## BaCo2P2O8 [R-3, no. 148], at 600 K
r2SCAN+U results
phononic part of the thermal conductivity: 2.1 W m⁻¹ K⁻¹
isotopically pure lattice thermal conductivity: 2.1 W m⁻¹ K⁻¹
polycrystalline lattice thermal conductivity (100 nm grain size): 1.9 W m⁻¹ K⁻¹
lattice contribution to the thermal diffusivity: 0.71 mm²/s
CV: 2.99 MJ/(m³ K)
anharmonic linewidth/frequency (heat-capacity-weighted, %): 4.3

## Nb5Ba2O9 [P4/mmm, no. 123], at 600 K
r2SCAN results
remark: metallic, and in good metals electrons carry most of the heat; by r2SCAN, their part is 31 W/(m K) at 300 K; the lattice part leaves out scattering by electrons, so may be too high
phononic part of the thermal conductivity: 4.7 W m⁻¹ K⁻¹
isotopically pure lattice thermal conductivity: 4.7 W m⁻¹ K⁻¹
polycrystalline lattice thermal conductivity (100 nm grain size): 3.7 W m⁻¹ K⁻¹
lattice contribution to the thermal diffusivity: 1.6 mm²/s
CV: 2.92 MJ/(m³ K)
anharmonic linewidth/frequency (heat-capacity-weighted, %): 2.8

## La4Si2O7S3 [I41/amd, no. 141], at 600 K
r2SCAN results
phononic part of the thermal conductivity: 1.1 W m⁻¹ K⁻¹
isotopically pure lattice thermal conductivity: 1.1 W m⁻¹ K⁻¹
polycrystalline lattice thermal conductivity (100 nm grain size): 1.0 W m⁻¹ K⁻¹
lattice contribution to the thermal diffusivity: 0.48 mm²/s
CV: 2.29 MJ/(m³ K)
anharmonic linewidth/frequency (heat-capacity-weighted, %): 4.9

## SrMg(SO4)2 [R-3], at 600 K
r2SCAN results
κL along a: 1.4 W m⁻¹ K⁻¹
κL along b: 1.4 W m⁻¹ K⁻¹
κL along c: 1.0 W m⁻¹ K⁻¹

## ScAsS3 [Pnma, no. 62], at 600 K
r2SCAN+rVV10 results
κL along b: 4.1 W m⁻¹ K⁻¹

## ZnCaBaSb2 [Cmc21, no. 36], at 300 K
r2SCAN+rVV10 results
phononic part of the thermal conductivity: 1.9 W m⁻¹ K⁻¹
isotopically pure lattice thermal conductivity: 2.0 W m⁻¹ K⁻¹
polycrystalline lattice thermal conductivity (100 nm grain size): 1.5 W m⁻¹ K⁻¹
lattice contribution to the thermal diffusivity: 1.5 mm²/s
CV: 1.29 MJ/(m³ K)
anharmonic linewidth/frequency (heat-capacity-weighted, %): 1.6

## Cs2HfS3 [Cmcm], at 300 K
r2SCAN+rVV10 results
phononic part of the thermal conductivity: 0.76 W m⁻¹ K⁻¹
isotopically pure lattice thermal conductivity: 0.77 W m⁻¹ K⁻¹
polycrystalline lattice thermal conductivity (100 nm grain size): 0.66 W m⁻¹ K⁻¹
lattice contribution to the thermal diffusivity: 0.64 mm²/s
CV: 1.19 MJ/(m³ K)
anharmonic linewidth/frequency (heat-capacity-weighted, %): 5.5

## lanthanum ytterbium oxide [Pnma, no. 62], at 300 K
r2SCAN results
phononic part of the thermal conductivity: 2.9 W m⁻¹ K⁻¹
isotopically pure lattice thermal conductivity: 2.9 W m⁻¹ K⁻¹
polycrystalline lattice thermal conductivity (100 nm grain size): 2.0 W m⁻¹ K⁻¹
lattice contribution to the thermal diffusivity: 1.2 mm²/s
CV: 2.39 MJ/(m³ K)
anharmonic linewidth/frequency (heat-capacity-weighted, %): 4.3

## GeSi2S6 [C2/c, no. 15], at 300 K
r2SCAN results
κL along a: 3.4 W m⁻¹ K⁻¹
κL along b: 2.9 W m⁻¹ K⁻¹
κL along c: 2.8 W m⁻¹ K⁻¹

## YSc5N6 [C2/m], at 600 K
r2SCAN results
phononic part of the thermal conductivity: 7.0 W m⁻¹ K⁻¹
isotopically pure lattice thermal conductivity: 7.0 W m⁻¹ K⁻¹
polycrystalline lattice thermal conductivity (100 nm grain size): 5.1 W m⁻¹ K⁻¹
lattice contribution to the thermal diffusivity: 2.2 mm²/s
CV: 3.23 MJ/(m³ K)
anharmonic linewidth/frequency (heat-capacity-weighted, %): 3.9

## Al2MgTe4 [I-42m, no. 121], at 600 K
r2SCAN+rVV10 results
κL along a: 4.3 W m⁻¹ K⁻¹
κL along b: 4.3 W m⁻¹ K⁻¹
κL along c: 1.9 W m⁻¹ K⁻¹

## palladium difluoride [Pa-3, no. 205], at 300 K
r2SCAN results
phononic part of the thermal conductivity: 11 W m⁻¹ K⁻¹
isotopically pure lattice thermal conductivity: 11 W m⁻¹ K⁻¹
polycrystalline lattice thermal conductivity (100 nm grain size): 7.4 W m⁻¹ K⁻¹
lattice contribution to the thermal diffusivity: 3.7 mm²/s
CV: 2.88 MJ/(m³ K)
anharmonic linewidth/frequency (heat-capacity-weighted, %): 1.2

## ordered Hg0.5Cd0.5Te [I-42d, no. 122], at 300 K
r2SCAN+rVV10 results
phononic part of the thermal conductivity: 0.66 W m⁻¹ K⁻¹
isotopically pure lattice thermal conductivity: 0.67 W m⁻¹ K⁻¹
polycrystalline lattice thermal conductivity (100 nm grain size): 0.50 W m⁻¹ K⁻¹
lattice contribution to the thermal diffusivity: 0.57 mm²/s
CV: 1.17 MJ/(m³ K)
anharmonic linewidth/frequency (heat-capacity-weighted, %): 5.8

## NbV2O6 [P1], at 300 K
r2SCAN+U results
phononic part of the thermal conductivity: 8.9 W m⁻¹ K⁻¹
isotopically pure lattice thermal conductivity: 8.9 W m⁻¹ K⁻¹
polycrystalline lattice thermal conductivity (100 nm grain size): 5.8 W m⁻¹ K⁻¹
lattice contribution to the thermal diffusivity: 3.3 mm²/s
CV: 2.66 MJ/(m³ K)
anharmonic linewidth/frequency (heat-capacity-weighted, %): 1.7

## Ba2Ru3O10 [C2/m], at 600 K
r2SCAN results
κL along a: 1.2 W m⁻¹ K⁻¹
κL along b: 1.0 W m⁻¹ K⁻¹
κL along c: 1.0 W m⁻¹ K⁻¹

## MnSr2N3 [Cmce, no. 64], at 300 K
r2SCAN results
κL along a: 4.1 W m⁻¹ K⁻¹
κL along b: 3.2 W m⁻¹ K⁻¹
κL along c: 3.7 W m⁻¹ K⁻¹

## Ce2O3 [P-3m1], at 300 K
r2SCAN+U results
phononic part of the thermal conductivity: 3.8 W m⁻¹ K⁻¹
isotopically pure lattice thermal conductivity: 3.8 W m⁻¹ K⁻¹
polycrystalline lattice thermal conductivity (100 nm grain size): 3.1 W m⁻¹ K⁻¹
lattice contribution to the thermal diffusivity: 1.7 mm²/s
CV: 2.26 MJ/(m³ K)
anharmonic linewidth/frequency (heat-capacity-weighted, %): 4.0

## Ta2Mg2O7 [P-1, no. 2], at 300 K
r2SCAN results
phononic part of the thermal conductivity: 3.9 W m⁻¹ K⁻¹
isotopically pure lattice thermal conductivity: 3.9 W m⁻¹ K⁻¹
polycrystalline lattice thermal conductivity (100 nm grain size): 3.1 W m⁻¹ K⁻¹
lattice contribution to the thermal diffusivity: 1.6 mm²/s
CV: 2.43 MJ/(m³ K)
anharmonic linewidth/frequency (heat-capacity-weighted, %): 3.2

## Ga2CaSrN2 [P4mm, no. 99], at 600 K
r2SCAN results
remark: metallic, and in good metals electrons carry most of the heat; the lattice part leaves out scattering by electrons, so may be too high
κL along a: 1.4 W m⁻¹ K⁻¹
κL along b: 1.4 W m⁻¹ K⁻¹
κL along c: 0.84 W m⁻¹ K⁻¹

## NbAgS3 [Cmcm, no. 63], at 300 K
r2SCAN results
phononic part of the thermal conductivity: 4.8 W m⁻¹ K⁻¹
isotopically pure lattice thermal conductivity: 4.9 W m⁻¹ K⁻¹
polycrystalline lattice thermal conductivity (100 nm grain size): 4.2 W m⁻¹ K⁻¹
lattice contribution to the thermal diffusivity: 2.4 mm²/s
CV: 1.99 MJ/(m³ K)
anharmonic linewidth/frequency (heat-capacity-weighted, %): 4.5

## ilmenite-type VCuO3 [R-3, no. 148], at 300 K
r2SCAN results
phononic part of the thermal conductivity: 4.1 W m⁻¹ K⁻¹
isotopically pure lattice thermal conductivity: 4.1 W m⁻¹ K⁻¹
polycrystalline lattice thermal conductivity (100 nm grain size): 3.2 W m⁻¹ K⁻¹
lattice contribution to the thermal diffusivity: 1.3 mm²/s
CV: 3.24 MJ/(m³ K)
anharmonic linewidth/frequency (heat-capacity-weighted, %): 3.8

## KCsSiSeS2 [C2/m, no. 12], at 300 K
r2SCAN+rVV10 results
κL along a: 0.66 W m⁻¹ K⁻¹
κL along b: 0.80 W m⁻¹ K⁻¹
κL along c: 0.69 W m⁻¹ K⁻¹

## Cr2CuSrO8 [P-1, no. 2], at 300 K
r2SCAN results
phononic part of the thermal conductivity: 1.3 W m⁻¹ K⁻¹
isotopically pure lattice thermal conductivity: 1.3 W m⁻¹ K⁻¹
polycrystalline lattice thermal conductivity (100 nm grain size): 1.2 W m⁻¹ K⁻¹
lattice contribution to the thermal diffusivity: 0.52 mm²/s
CV: 2.45 MJ/(m³ K)
anharmonic linewidth/frequency (heat-capacity-weighted, %): 6.2

## La2Te2S [Cmc21, no. 36], at 300 K
r2SCAN+rVV10 results
κL along a: 2.1 W m⁻¹ K⁻¹
κL along b: 1.4 W m⁻¹ K⁻¹
κL along c: 1.7 W m⁻¹ K⁻¹

## PdF2-type magnesium difluoride, at 300 K
r2SCAN results
phononic part of the thermal conductivity: 9.8 W m⁻¹ K⁻¹
isotopically pure lattice thermal conductivity: 9.9 W m⁻¹ K⁻¹
polycrystalline lattice thermal conductivity (100 nm grain size): 8.2 W m⁻¹ K⁻¹
lattice contribution to the thermal diffusivity: 2.9 mm²/s
CV: 3.36 MJ/(m³ K)
anharmonic linewidth/frequency (heat-capacity-weighted, %): 1.7
observed: MgF2 (P42/mnm): thermal conductivity 14.6 W/(m K) (329 K)

## ZnMg2O3 [Cmc21, no. 36], at 300 K
r2SCAN results
κL along a: 26 W m⁻¹ K⁻¹
κL along b: 27 W m⁻¹ K⁻¹
κL along c: 36 W m⁻¹ K⁻¹

## 3R-moly disulfide, at 600 K
r2SCAN+rVV10 results
κL along a: 49 W m⁻¹ K⁻¹
κL along b: 49 W m⁻¹ K⁻¹
κL along c: 1.5 W m⁻¹ K⁻¹

## Sc2SeS2 [Immm, no. 71], at 600 K
r2SCAN results
phononic part of the thermal conductivity: 4.5 W m⁻¹ K⁻¹
isotopically pure lattice thermal conductivity: 4.6 W m⁻¹ K⁻¹
polycrystalline lattice thermal conductivity (100 nm grain size): 3.1 W m⁻¹ K⁻¹
lattice contribution to the thermal diffusivity: 2.6 mm²/s
CV: 1.77 MJ/(m³ K)
anharmonic linewidth/frequency (heat-capacity-weighted, %): 4.0

## MnOF [Imma, no. 74], at 600 K
r2SCAN+U results
κL along a: 8.5 W m⁻¹ K⁻¹
κL along b: 2.3 W m⁻¹ K⁻¹
κL along c: 3.6 W m⁻¹ K⁻¹

## ordered CaSe0.75S0.25 [P2/c, no. 13], at 600 K
r2SCAN+rVV10 results
phononic part of the thermal conductivity: 4.5 W m⁻¹ K⁻¹
isotopically pure lattice thermal conductivity: 4.5 W m⁻¹ K⁻¹
polycrystalline lattice thermal conductivity (100 nm grain size): 3.1 W m⁻¹ K⁻¹
lattice contribution to the thermal diffusivity: 2.7 mm²/s
CV: 1.63 MJ/(m³ K)
anharmonic linewidth/frequency (heat-capacity-weighted, %): 2.2

## FeGeF6 [P-1, no. 2], at 600 K
r2SCAN+U results
phononic part of the thermal conductivity: 2.3 W m⁻¹ K⁻¹
isotopically pure lattice thermal conductivity: 2.3 W m⁻¹ K⁻¹
polycrystalline lattice thermal conductivity (100 nm grain size): 2.1 W m⁻¹ K⁻¹
lattice contribution to the thermal diffusivity: 0.73 mm²/s
CV: 3.20 MJ/(m³ K)
anharmonic linewidth/frequency (heat-capacity-weighted, %): 7.6

## Mg2Sc3CrS8 [R-3m], at 600 K
r2SCAN results
κL along a: 5.4 W m⁻¹ K⁻¹
κL along b: 5.4 W m⁻¹ K⁻¹
κL along c: 5.4 W m⁻¹ K⁻¹